DFT results

With harmonic transition-state theory on rev-vdW-DF2, we obtain for the elementary step cyclo[C(CH2CH3)CH2CH2CHCHCH]* → cyclo[C(CH2CH3)CH2CHCHCHCH]* + H* on the Ru(10-11) surface (remark: this method missed its lab check on barriers) a log10 of the forward rate constant in s⁻¹ (200 °C) of 13.0, a log10 of the forward rate constant in s⁻¹ (300 °C) of 13.1, a log10 of the forward rate constant in s⁻¹ (400 °C) of 13.1, a log10 of the backward rate constant in s⁻¹ (300 °C, per site at unit coverages) of 6.9 and a log10 of the reaction probability per collision from the gas (300 °C) of 0.0.